DFT results

NdP (Fm-3m), (001) surface, 5.8 Å film / PBEsol+D3 (remark: doubtful: it includes the strain energy of another functional's geometry) / surface energy 1.3 J/m2
Au4NiZn3 (P4/mmm), neutral Au monovacancy (next to 6 Au, 4 Ni and 4 Zn), 32-atom cell, from the pure elements / GGA-PBEsol / defect formation energy 1.1 eV
Cu2Pd6Sb7SnSr4 (Cm), middle pair / HSE / density of states within about 0.4 eV of the Fermi level 0.340 states/eV per atom
Ca3CuRh (Pmmn) / PET-OMat-S (machine-learned potential) / shear modulus (Hill average) 19.75 GPa / Young's modulus (Hill average) 50.23 GPa / Poisson's ratio (Hill average) 0.272 / longitudinal speed of sound in a polycrystal 4.108 km/s / transverse speed of sound in a polycrystal 2.299 km/s / elastic Debye temperature 258.9 K
CuGeSr (P2_13), substitutional Au on the Cu site, 1 in 8 / PBEsol+D3 (remark: doubtful: the average over energy may be far from the value at the Fermi level itself, and can even change the other way) / density of states within about 0.4 eV of the Fermi level 0.473 states/eV per atom
TeZr, (110) thin film, about 10 Å thick, with Se for the outermost Te / HSE / computed band gap 0.0 eV
ordered Hf1.5Zr0.5CN (R3m), substitutional B on the C site (next to 3 Hf and 3 Zr), 1 in 8 / r²SCAN / substitution energy 1.0 eV
AuMgZn2 (I-4m2), (100) face, 6.1 Å film / HSEsol+SOC (remark: doubtful: it includes the strain energy of another functional's geometry) / surface energy 1.1 J/m2
Ta5W4Zn (P4/mmm), (101) face, 6.3 Å film / r2SCAN+SOC / work function 4.0 eV
Mg2RhSr (R3m) / rev-vdW-DF2 / density of states within about 0.4 eV of the Fermi level 0.545 states/eV per atom
FeGe2 (I4/mcm), substitutional Pd on the Ge site, 1 in 16 / r²SCAN / substitution energy -0.1 eV
WC-type MoN (P-6m2), Sc substituting for Mo, 25% Sc / AM05 / density of states within about 0.4 eV of the Fermi level 0.295 states/eV per atom
NbV5C4 (P4/m) / LAK / density of states within about 0.4 eV of the Fermi level 0.507 states/eV per atom / energy of mixing from Nb3C2 and V3C2 in the P4/mbm structure 102.9 meV/atom
As2In4NP (P-42m), substitutional Ge on the As site, 1 in 8 / HSE / density of states within about 0.4 eV of the Fermi level 0.112 states/eV per atom
Ba3PtSr2, (100) thin film, about 9 Å thick (on the ordered crystal's own axes) / GGA-PBEsol / lattice constant a 6.156 Å / lattice constant b 21.87 Å / mean distance to the nearest neighbour 3.349 Å / height between the outermost atoms 6.800 Å
Hf2S8SnZr (C2/m) / r2SCAN+D3(BJ)-ATM+SOC / energy of formation -1.5 eV/atom
SrSi2-type BaSi2, substitutional Sr on the Ba site, 1 in 16 / rev-vdW-DF2 (remark: doubtful: it includes the strain energy of another functional's geometry) / substitution energy 0.1 eV
Ge2Si3 (C2/c), (001) surface, 15.5 Å film, hydrogen-capped / WC / computed band gap 0.9 eV
Nb7Pt (R-3m), neutral Nb monovacancy (site 2 of 3), 32-atom cell, Pt-rich / N12 (remark: doubtful: it includes the strain energy of another functional's geometry) / defect formation energy 2.7 eV
B2PSb (R3m), (11-20) face, 8.6 Å film / rSCAN / computed band gap 0.3 eV
Ti5MoCo4 (P4/mmm), neutral Ti vacancy (site 2 of 3), 40-atom cell / r²SCAN / density of states within about 0.4 eV of the Fermi level 0.952 states/eV per atom
Te3V2 (R-3c), neutral vanadium self-interstitial, 30-atom cell / r2SCAN+D3(BJ)-ATM / density of states within about 0.4 eV of the Fermi level 0.671 states/eV per atom / spin polarisation near the Fermi level 4.72 % / net spin moment of the cell 2.159 μB / largest spin moment on one atom 2.401 μB
C6Hf5Ti (P-3m1), neutral C monovacancy (site 2 of 3), 36-atom cell / GGA-PBEsol / density of states within about 0.4 eV of the Fermi level 0.183 states/eV per atom
ordered ZnSe0.5Te0.5 (I-42d), (110) face, 14.5 Å film / Stillinger-Weber (force field) / surface energy 0.8 J/m2